Computed values

RPBE gives fcc Al Σ3(112)[1-10] symmetrical tilt grain boundary with H solute (one solute atom per 0.78 nm²) (remark: the same calculation in r2SCAN missed its lab check) a segregation energy from an interstitial site in bulk Al (negative if bound) (most stable site) of -0.26 eV.